Simulation summary

| compound | system | method | remark | lower limit of log10 of the uptake rate on O-covered W over that on SiO2 (250 °C) | lower limit of log10 of the uptake rate on O-covered W over that on SiO2 (350 °C) | upper limit of log10 of the uptake rate on O-covered W over that on SiO2 (250 °C) | upper limit of log10 of the uptake rate on O-covered W over that on SiO2 (350 °C) |
|---|---|---|---|---|---|---|---|
| W(110), with half a layer of O in threefold hollows (2×1) versus amorphous SiO2 with 4.1 OH per nm² | initial uptake of (cyclopentadienyl)tris(dimethylamido)hafnium with no inhibitor, under 10 Pa of precursor | transition-state theory on r²SCAN+rVV10 (no better than guessing on published processes) | this method missed its lab check on sticking probabilities; first steps on ideal surfaces, not a film's selectivity; one patch of a glass that a learned potential made; the limits are for a further step that takes 1 s or no time; the slab has a lower form; this approach missed its lab check on selectivity; uptake on O-covered W may be too high | -1.4 | -3.4 | 0.0 | 0.0 |